[HISS] MnMoFe2As4 (Pm, monoclinic): near-Fermi-level density of states (DOS, window half-width ≈ 0.2 eV) = 0.246 states/eV per atom, DOS spin polarization near E_F = 36.09 %, maximum local spin moment = 4.013 μ_B
[r²SCAN+SOC] CoTe (I4/m): near-Fermi-level density of states (DOS, window half-width ≈ 0.2 eV) = 0.734 states/eV per atom
[LDA] Nb8Re (I4/mmm, tetragonal), P = 8 GPa: near-Fermi-level density of states (DOS, window half-width ≈ 0.2 eV) = 1.066 states/eV per atom
[OFR2] δ′-dititanium nitride, +2.4% strain along [001], no Poisson relaxation: near-Fermi-level density of states (DOS, window half-width ≈ 0.2 eV) = 0.412 states/eV per atom, E(ε) − E(0) = 6.266 meV/atom, uniaxial stress (+ tensile, − compressive) = 7.037 GPa
[r²SCAN+rVV10] Ni3Sn4 (C2/m, monoclinic), uniaxial strain ∥ [100]: -3.6% (remark: doubtful: the average over energy may be far from the value at the Fermi level itself, and can even change the other way): near-Fermi-level density of states (DOS, window half-width ≈ 0.2 eV) = 0.388 states/eV per atom
[OFR2] Hf2Ir2Co2InGa (P-4m2, tetragonal), (001) in-plane biaxial strain of -2%: near-Fermi-level density of states (DOS, window half-width ≈ 0.2 eV) = 0.681 states/eV per atom
[MN15-L] BaVCoP2 (I-4m2, tetragonal) (remark: doubtful): near-Fermi-level density of states (DOS, window half-width ≈ 0.2 eV) = 0.596 states/eV per atom, maximum local spin moment = 2.056 μ_B
[LDA] Co5CuAl4 (P4/mmm): near-Fermi-level density of states (DOS, window half-width ≈ 0.2 eV) = 0.734 states/eV per atom, DOS spin polarization near E_F = -34.59 %, maximum local spin moment = 0.352 μ_B